First-principles data

TaTi₂Se₆ (space group C2/m), -3.6% biaxial strain in the (001) plane by PBEsol+DMFT => largest paramagnetic-state d-shell local moment at long times 0.108 μB, maximum equal-time d-shell moment 1.504 μB, m*/m_band 1.089